clean CoSi₂(111) with the surface stacking sequence Si/Co/Si, C atom (bonded to 3 H and Pt; 6.3 Å above the adsorbate-free surface's top heavy atom) of intact adsorbed Pt(MeCp)Me3, surface concentration Γ = 0.91 nm⁻² by r2SCAN ΔSCF on r2SCAN+rVV10 geometries (remark: its lab check passed, but had no case like this; a charge-transfer final state, so the main line may lie higher) -> C 1s core-level binding energy relative to E_F (calibrated against one experimental peak) 284.21 eV
α-cristobalite SiO2(101) with 4.9 single silanols per nm², C atom (in C6H17HfN2O; bonded to 3 H and N; 3.9 Å above the adsorbate-free surface's top heavy atom) of the adsorbed product of the step O-Hf(NEtMe)3* + H2O → O-Hf(NEtMe)2(OH)* + HNEtMe (earlier: Hf(NEtMe)4 binds at O-H and loses NEtMe as HNEtMe), coverage 0.61 per nm² by r2SCAN ΔSCF on r2SCAN+rVV10 geometries (remark: its lab check passed, but had no case like this; the product may have lower forms) -> C 1s binding energy (referenced to the vacuum level of the adsorbate-free surface, calibrated to one measured line) 290.62 eV